r2SCAN+D3(BJ) run on Ga2TeSe (P63mc, #186), 2D form, 1 layer (remark: doubtful) finished: electron affinity = 4.0 eV
LDA run on In3Ga4P3As4 (R3m, #160), neutral indium vacancy (VIn) (next to 4 P), 42-atom cell, from the pure elements (remark: doubtful: it includes the strain energy of another functional's geometry) finished: energy of formation = 4.1 eV
r²SCAN run on MoNi7 (P-6m2, #187) finished: lattice parameter a = 5.001 Å, unit-cell edge length c = 4.066 Å
r2SCAN+rVV10 run on B20 NiSi (P213), Hf substituting for Ni, 1 in 16 finished: density of states within about 0.4 eV of the Fermi energy = 0.314 states/eV per atom